Calculated properties

Calculations on MgAu3 (Pm-3m) with r2SCAN yield a density of 14.79 g/cm³, an energy above competing phases of 19 meV/atom, a cohesive energy of 3.36 eV/atom and a states at Fermi level of 0.29 per eV per atom.